First-principles data

- Rb2HfCl6 (P-3m1): PET-OMat-S (machine-learned potential) second-order elastic constant C11 24.40 GPa, second-order elastic constant C12 8.49 GPa, second-order elastic constant C13 3.00 GPa, second-order elastic constant C33 12.43 GPa, second-order elastic constant C44 0.00 GPa
- LiKHgTe (F-43m): PET-OMat-S (machine-learned potential) (remark: doubtful: the cell is unstable against strain in DFT) second-order elastic constant C11 35.92 GPa, second-order elastic constant C12 9.73 GPa, second-order elastic constant C44 -43.50 GPa
- Ag3H2F (I4/mmm): PBEsol (remark: doubtful: the cell is unstable against strain in DFT) second-order elastic constant C11 57.57 GPa, second-order elastic constant C12 56.18 GPa, second-order elastic constant C13 69.54 GPa, second-order elastic constant C33 218.6 GPa, second-order elastic constant C44 -8.03 GPa
- tetragonal BaMgO2 (No. 129): PBEsol (remark: doubtful: the cell is unstable against strain in DFT) second-order elastic constant C11 98.96 GPa, second-order elastic constant C12 178.4 GPa, second-order elastic constant C13 43.04 GPa, second-order elastic constant C33 175.2 GPa, second-order elastic constant C44 39.97 GPa